Simulation summary

Within PBE, the O_C defect (next to 2 Hf and 4 Ta) in HfTa3C4 (Pm-3m, cubic) (1 in 16) is found to have a N(E) within ~0.4 eV of EF of 0.313 states/eV per atom.
Al4HfZrC5 (R3m) was studied in r2SCAN, where its N(E) within ~0.4 eV of EF equals 0.135 states/eV per atom.
Within LDA, a neutral Te-on-S antisite in TiSTe (P3m1) (27-atom cell) is found to have a N(E) within ~0.4 eV of EF of 0.456 states/eV per atom.
Within LAK, the Ge_Bi defect in In2GaP2Bi (P3m1, trigonal) (1 in 4) is found to have a N(E) within ~0.4 eV of EF of 0.098 states/eV per atom.